Calculated properties

Task: estimate the r2SCAN result for Rb2CaSn2Se4(010) [C2/m, no. 12] (thickness t = 6.2 Å) (remark: doubtful: the cell's symmetry or starting geometry may have kept it from a lower structure).
Answer: conduction band minimum below the vacuum level 2.68 eV